HISS run on interstitial O atom in the vicinity of the a-Al2O3/a-InGaZnO4 interface, 5.0 Å into the amorphous Al2O3 from interface 2, bonded to 1 O at charge +2, bonded to 3 Al at charge -2 (remark: one site in one model; not converged with the cell's size; its depth differs with its charge; the same calculation in HSE06 missed its lab check) finished: trap energy ET − EV for the +2/0 transition, with respect to the a-InGaZnO4 valence band = 1.33 eV
DFT-HSE06 run on O vacancy–NH complex near the amorphous SiO2/amorphous InGaZnO4 interface (model 2), 0.5 Å into the amorphous InGaZnO4 from interface 1 (remark: one site in one model; the passivant doesn't stay bonded at the defect; includes a wider rearrangement of the stack; an unsure charge correction; this method missed its lab check) finished: trap energy ET − EV for the +6/+5 transition, with respect to the a-InGaZnO4 valence band = 1.11 eV, trap energy ET − EV for the +5/0 transition, with respect to the a-InGaZnO4 valence band = 1.25 eV